r²SCAN+rVV10 run on monoclinic C₁₀H₂₈ClN₅O₁₁S (C2) finished: rigidity modulus = 7.9 GPa, Young's modulus = 21.1 GPa, ν = 0.34, volumetric mass density = 1.63 g/cc, bulk modulus B = 19.8 GPa, universal elastic anisotropy index = 1.2
r²SCAN run on rhombohedral K₂PuNb₃O₁₂ (R3̄m) finished: energy above the convex hull = 82 meV/atom, crystal binding energy relative to isolated atoms = 5.87 eV per atom, volumetric mass density = 4.50 g/cc, ΔEf with SOC = -2.667 eV per atom
r²SCAN+rVV10 run on CdZnTe2 (I-42d) finished: average QTAIM charge of Cd = 0.60 e, average QTAIM charge of Zn = 0.61 e, average QTAIM charge of Te = -0.60 e
r²SCAN+rVV10 run on orthorhombic Ba₂AuZrS₅ (Cmc2₁) finished: average QTAIM charge of Ba = 1.47 e, average QTAIM charge of Au = 0.17 e, average QTAIM charge of Zr = 2.20 e, average QTAIM charge of S = -1.06 e
r²SCAN run on cubic Ag₃(SeO₄)F (P4̄3m) finished: ∂Eg/∂p = -26.8 meV/GPa, theoretical hydrostatic deformation potential of the gap (dE_g/dlnV) = 1.92 eV, theoretical direct band gap deformation potential ∂Eg,dir/∂ln V = 1.22 eV, bulk modulus B = 71.5 GPa
r²SCAN+U run on orthorhombic copper selenate (C222₁) finished: E_VBM − E_VBM(opposite spin) = 0.02 eV, conduction band edge splitting ΔEc between spin channels = 1.54 eV
r²SCAN run on hexagonal YPt₄Ga₆ (P6̄m2) finished: plasma energy = 5.00 eV, root-mean-square Fermi velocity = 6.76 ×10⁵ m/s, electrical resistivity times electron MFP = 14.5 ×10⁻¹⁶ Ω m², ωp,min = 4.44 eV, ωp,max = 5.96 eV, ρλ along the most favorable axis = 10.8 ×10⁻¹⁶ Ω m²
r²SCAN run on YMgGaGe2 (P3m1) finished: average atomic basin volume of yttrium from Bader analysis = 16.6 Å³, average atomic basin volume of magnesium from Bader analysis = 6.4 Å³, average atomic basin volume of gallium from Bader analysis = 20.9 Å³, average atomic basin volume of germanium from Bader analysis = 32.4 Å³